PtSbAs (space group P21/c) was studied in r2SCAN meta-GGA, where its states at the Fermi level equals 0.14 per eV per atom.
BaCuAmSe3 (space group Cmcm) was studied in r2SCAN+rVV10, where its mean Bader charge (Ba) equals 1.45 e, its mean Bader charge (Cu) equals 0.32 e, its mean Bader charge (Am) equals 1.59 e and its mean Bader charge (Se) equals -1.12 e.
Li2MgPdO4 (space group P2/m) was studied in r2SCAN meta-GGA, where its energy of formation equals -1.80 eV/atom.
Rb5CuO2(CO3) (space group Pmm2) was studied in HSE06 hybrid DFT, where its calculated band gap equals 2.19 eV.
TiTe3 (space group P21/m) was studied in r2SCAN+rVV10, where its interband ε2 (0.5 eV) equals 13, its interband ε2 (0.75 eV) equals 16, its interband ε2 (1 eV) equals 18, its interband ε2 (1.25 eV) equals 19, its interband ε2 (1.5 eV) equals 16 and its interband ε2 (2 eV) equals 14.
La6Mg2N (space group Fm-3m) was studied in r2SCAN meta-GGA, where its site moments (La) equals 0.06 μB and its site moments (N) equals 0.05 μB.
Within r2SCAN meta-GGA, KIrCl2F4 (space group P42/mcm) is found to have a cohesive energy with spin-orbit coupling of 3.40 eV/atom.
BaCuBi (space group P-6m2) was studied in r2SCAN+rVV10, where its field gradient Vzz (Ba) equals -5.43 ×10²¹ V/m², its field gradient's asymmetry (Ba) equals 0.00, its quadrupole coupling size (Ba) equals 31.0 MHz, its highest NQR line (Ba) equals 15.5 MHz, its field gradient Vzz (Cu) equals 8.28 ×10²¹ V/m² and its field gradient's asymmetry (Cu) equals 0.00.
Within r2SCAN meta-GGA, EuY2F8 (space group Cm) is found to have an electrons per atom (filled shells, F 2p) of 5.6 and a band centre from the valence band top (filled shells, F 2p) of -7.73 eV.
TaFeSi2 (space group Immm) was studied in r2SCAN meta-GGA, where its mean Bader charge (Ta) equals 1.14 e, its mean Bader charge (Fe) equals -0.45 e and its mean Bader charge (Si) equals -0.34 e.
Within r2SCAN meta-GGA, NiRh14Ir (space group Amm2) is found to have a calculated band gap with spin-orbit coupling of 0.00 eV.
Within r2SCAN meta-GGA, Y2RhGa (space group P21/m) is found to have a mean Bader basin volume (Y) of 16.9 Å³, a mean Bader basin volume (Rh) of 29.8 Å³ and a mean Bader basin volume (Ga) of 26.4 Å³.